* Ra3SrSe4 [Cmmm], on the lattice of Ra3SrS4: r2SCAN average nearest-neighbor distance ⟨d<sub>NN</sub>⟩ 3.193 Å, mean distance between the selenium site and the 6 closest atoms 3.245 Å
* Ca2 Pt3 Rh1 [R-3m, no. 166]: HSE06 (remark: without LO-TO splitting) highest-frequency Γ mode without LO–TO splitting 236 cm^-1
* C1 N2 Ni1 [Cmcm, no. 63]: r2SCAN E<sub>form</sub> 0.02 eV/atom
* I1 O1 Y1 [R-3m, no. 166]: optPBE-vdW calculated direct gap E<sub>g</sub>,dir 2.478 eV
* Nb1 O1 Sc3 [Pm-3m, no. 221]: LDA lowest optical-branch frequency at the BZ center (negative for an imaginary mode) 138.5 cm^-1
* C1 Fe2 Ni1 Zn1 [P4/mmm, no. 123]: PBEsol average DOS within approximately ±0.4 eV of the Fermi level 0.820 states/eV per atom, spin polarization near E<sub>F</sub> -41.84 %, largest normal-mode wavenumber at the simulation cell's Brillouin-zone center 808.8 cm^-1, largest single-site spin moment (m<sub>max</sub>) 1.269 μ_B, excess enthalpy over a mechanical mixture of Pm-3m Fe<sub>3</sub>ZnC and Pm-3m Ni<sub>3</sub>ZnC 14.92 meV atom⁻¹
* Pb2SrS3 [P-3m1]: DD-RSH-CAM calculated direct gap E<sub>g</sub>,dir 1.783 eV
* Si3 Sn1 [Cm, no. 8]: HSE06 cell parameter a 13.37 Å, lattice parameter b 4.035 Å, lattice constant c 7.015 Å, calculated density 3.616 g/cc, average nearest-neighbor distance ⟨d<sub>NN</sub>⟩ 2.413 Å, conventional unit cell angle β 99.84 °
* Nb2 Ni2 Ru1 Ti1 [I4/mmm, no. 139]: HSE06 mean atomic volume 14.2 Å³ per atom
* rock-salt TaC [Fm-3m, no. 225], -1.5% equibiaxial strain in (110): PET-OMat-S (machine-learned potential) lowest optical-branch frequency at the BZ center (negative for an imaginary mode) 517.4 cm^-1
* Hg1 Ni1 Si2 Y1 [I-4m2, no. 119]: SevenNet-l3i5 (machine-learned potential) lowest optical-branch frequency at the BZ center (negative for an imaginary mode) 39.67 cm^-1
* Ga7AlAs7P [R3m]: PET-MAD-S 1.6+D3(BJ) (machine-learned potential) shear modulus (VRH average) 41.89 GPa, isotropic Young's modulus in the Voigt–Reuss–Hill (VRH) scheme 104.3 GPa, elastic stiffness c11 131.5 GPa, elastic stiffness c12 40.30 GPa, elastic stiffness c13 31.89 GPa, elastic stiffness c33 141.0 GPa
* Ir3 V1 [Pm-3m, no. 221]: PBEsol average DOS within approximately ±0.2 eV of the Fermi level 0.563 states/eV per atom, mean Fermi velocity ⟨v<sub>F</sub>⟩ 4.709 10⁵ m/s, direction-averaged ω<sub>p</sub> 5.554 eV, ρ × λ (directional average) 10.37 10⁻¹⁶ Ω m²
* Lu1 N3 W1 [Ama2, no. 40]: PBEsol (remark: doubtful) m<sub>h</sub>* (harmonic average over directions) 0.793 mₑ
* Ba1 K1 Sb1 [F-43m, no. 216]: PET-OMat-S (machine-learned potential) lowest optical-branch frequency at the BZ center (negative for an imaginary mode) 89.23 cm^-1
* Cu2 Zr1 [Cmcm, no. 63]: r2SCAN lowest optical-branch frequency at the BZ center (negative for an imaginary mode) 65.53 cm^-1